According to r2SCAN ΔSCF on r2SCAN+rVV10 geometries, an O atom (in C5H5MgO3; bonded to C and O; one of 2 alike) of the adsorbed product of the step O-Mg(C5H5)* + O3 → O-Mg(C5H5O3)* (earlier: MgCp2 binds at O-H and loses Cp as CpH) on hydroxylated MgO(111), with 13.1 bridging OH per nm² (coverage 1.09 per nm²) (remark: not checked against measurements; the product may have lower forms) has an initial-state part of the O 1s shift (relative to O bonded to O in gaseous O3) of -3.77 eV.
At the harmonic transition-state theory on RPBE//rev-vdW-DF2 level, the reaction CF3C(O)CO* → CC(CF3)O* + O* on Ir(100) shows a log10 of the forward rate constant in s⁻¹ (200 °C) of 1.7, a log10 of the forward rate constant in s⁻¹ (300 °C) of 3.6, a log10 of the forward rate constant in s⁻¹ (400 °C) of 5.0 and a log10 of the backward rate constant in s⁻¹ (300 °C, per site at unit coverages) of 3.8.
According to PBEsol on HSE06 geometries, sulfur substituting for oxygen in alpha-quartz germanium dioxide (charge +1, spin 1/2, about C1 symmetry) (remark: a lower, rearranged state exists) has a net spin on all the Ge atoms of 0.00 electrons, a net spin on all the O atoms of 0.30 electrons and a net spin on all the S atoms of 0.70 electrons.
At the TASK on r2SCAN geometries level, 4H-SiC (space group P6₃mc) in which Se replaces 2.78% of the Si atoms (1.3×10²¹ cm⁻³) (periodic array of neutral dopants, site beside 4 C (quasi-cubic), at the undoped r2SCAN lattice, site symmetry 3m, no spin-orbit coupling) (remark: not checked against measurements) shows a calculated band gap of the undoped host of 2.955 eV.